First-principles data

SrCa2Ga2 (P4/mbm); r2SCAN (remark: doubtful); electronic density of states near the Fermi level (within about 0.4 eV): 0.693 states/eV per atom
PdPtTe2Se2 (Pc, no. 7), substitutional Br on the Te site (BrTe) (next to 1 Pd, 2 Pt and 1 Se), 1 of 8 replaced; HSE06 (remark: doubtful: it includes the strain energy of another functional's geometry); substitution energy: 0.32 eV
MgZr2N (R3m), neutral O interstitial, 28-atom cell, from the pure elements; PBEsol; E_form: -4.81 eV
VSe2 (vanadium selenide) (Cmce, no. 64), freestanding sheet, 2 layers thick; r2SCAN+D3(BJ); electron affinity (EA): 5.26 eV
VCrB2 (vanadium chromium boride) (Amm2, no. 38), substitutional W on the vanadium site (W_V), 1 of 7 replaced; PBEsol; substitution energy: 1.06 eV
HgCd6SeTe6 (R3m, no. 160), neutral missing Te atom (VTe) (site 4 of 6), simulation box of 42 atoms; r2SCAN; computed width of the largest electronic gap close to EF: 0.861 eV; computed occupied-unoccupied gap: 0.861 eV
RbAgI2 (rubidium silver iodide) (I-4m2, no. 119); r2SCAN+SOC; hole effective mass mh* harmonically averaged over directions: 0.675 m₀
Nb2Mo2AlC3 (P63/mmc), Cd substituting for Al, 16.7% Cd; optB88-vdW; electronic density of states near the Fermi level (within about 0.4 eV): 0.435 states/eV per atom
SrNiCuSi (strontium nickel copper silicide) (P-6m2, no. 187), substitutional Au on the Cu site (AuCu), 1 of 8 replaced; HSE06; electronic density of states near the Fermi level (within about 0.4 eV): 0.389 states/eV per atom
Sc5SiS5 (C2/m), neutral Sc vacancy (site 3 of 3), 44-atom cell; vdW-DF3-opt1; electronic density of states near the Fermi level (within about 0.4 eV): 0.176 states/eV per atom
CeSi2 (cerium silicide) (I41/amd, no. 141), (110) slab, 10.0 Å thick; BEEF-vdW; work function: 3.90 eV
BaPbHf2O6 (barium lead hafnium oxide) (Amm2, no. 38); HISS; computed width of the largest electronic gap close to EF: 5.756 eV; computed occupied-unoccupied gap: 5.756 eV
Mn2ZrGe2 (manganese zirconium germanide), film with its surfaces parallel to the (100) planes, ≈8-Å-thick layer with the outermost Mn substituted by Fe, indices in the ordered crystal's lattice basis; r2SCAN; electronic density of states near the Fermi level (within about 0.2 eV): 0.640 states/eV per atom; spin polarization P close to the Fermi level: -4.08 %; max. atomic spin moment ms: 3.003 μB
P (P-3m1, no. 164), freestanding sheet, 1 monolayer; HSEsol; valence band maximum below the vacuum level: 6.72 eV
NbRuCo intermetallic (P63/mmc, no. 194), (11-20) slab, 8.4 Å thick; HSE06 (remark: doubtful: it includes the strain energy of another functional's geometry); surface energy γ: 2.82 J/m^2
Zr2Ti3NbN6 (zirconium titanium niobium nitride) (Pm, no. 6), neutral Zr-on-Ti antisite (ZrTi) (site 1 of 3), simulation box of 24 atoms; r2SCAN+SOC; electronic density of states near the Fermi level (within about 0.4 eV): 0.361 states/eV per atom
Co3Cu3S8 (cobalt copper sulfide) (R-3m, no. 166), neutral missing Co atom (VCo), 28-atom cell, chemical potentials of the pure elements; LDA (remark: doubtful: it includes the strain energy of another functional's geometry); E_form: 3.09 eV
ordered Cd0.6Hg0.4Se0.2Te0.8 (R3m, no. 160), substitutional Cl on the Te site (ClTe) (next to 1 Cd and 3 Hg), 1 of 16 replaced; r2SCAN; computed occupied-unoccupied gap: 0.000 eV
BaSr2AlO (barium strontium aluminum oxide) (Pmmm, no. 47); HISS; electronic density of states near the Fermi level (within about 0.4 eV): 0.588 states/eV per atom
ScSb5Se3Te6 (P1, no. 1), neutral missing Te atom (VTe) (site 1 of 6), 30-atom cell, chemical potentials of the pure elements; rVV10; E_form: 1.55 eV
geikielite (TiMgO3), (10-11) slab, 12.5 Å thick; r2SCAN+D3(BJ); surface energy γ: 1.80 J/m^2
ordered Ga0.5Al0.5P0.25As0.75 (Cm, no. 8), substitutional O on the As site (OAs) (site 4 of 4), 1 of 12 replaced; LDA (remark: doubtful); total magnetic moment per cell: 0.100 μB; max. atomic spin moment ms: 0.052 μB
ε-MoO3, substitutional Bi on the Mo site (BiMo), 25% Bi substitution; LDA; total magnetic moment per cell: 0.993 μB
Zr3CoBi (P21/m); PBEsol; lowest Γ-point phonon frequency excluding acoustic modes (imaginary reported as negative): 55.74 cm-1
AlIn2AsSb2 (I-4m2, no. 119), neutral In self-interstitial (In_i), 30-atom cell, chemical potentials of the pure elements; r2SCAN+rVV10; E_form: 2.32 eV
Ni2AuSn4 intermetallic (R-3m, no. 166); BEEF-vdW; electronic density of states near the Fermi level (within about 0.4 eV): 0.422 states/eV per atom
Ga2Al5As7 (gallium aluminum arsenide) (R3m, no. 160), neutral missing Al atom (VAl) (site 4 of 5), 42-atom cell, chemical potentials of the pure elements; AM05 (remark: doubtful: it includes the strain energy of another functional's geometry); E_form: 3.85 eV
Sc2NiGa intermetallic, film with its surfaces parallel to the (110) planes, slab thickness of about 9 Å, surface indexed in the ordered cell; HSE06; work function: 3.70 eV
LuCo2Ge2 (I4/mmm); LDA; electronic density of states near the Fermi level (within about 0.2 eV): 0.637 states/eV per atom
Rh3Al4 (R-3m); LDA; electronic density of states near the Fermi level (within about 0.2 eV): 0.476 states/eV per atom
(100)-oriented ordered MnP0.5As0.5 surface (Pmn21, no. 31), 9.7 Å thick; PBEsol; work function: 4.65 eV
BaAu2BiSb (P4/nmm), (100) surface, 4.9 Å film; PBEsol; work function: 3.40 eV